Computed values

Formula; Method; Remark; log₁₀ of the forward rate constant kf (s⁻¹) at 200 °C; log₁₀ of the forward rate constant kf (s⁻¹) at 300 °C; log₁₀ of the forward rate constant kf (s⁻¹) at 400 °C; log10 of the reverse reaction rate per site in s⁻¹ at unit coverages and 300 °C
CH₃CH₂CH₂CH₂* dissociation to CH₃CH₂CH₂CH* + H* at the (110) surface of molybdenum; harmonic transition-state theory on r2SCAN+rVV10//rev-vdW-DF2; the same calculation in rev-vdW-DF2 missed its lab check on barriers; 7.8; 8.8; 9.5; 3.9
the reaction CH3C(CH)OH* → CH2C(CH)OH* + H* on Ru(10-11); harmonic transition-state theory on rev-vdW-DF2; this method missed its lab check on barriers; 7.4; 8.3; 9.0; 3.6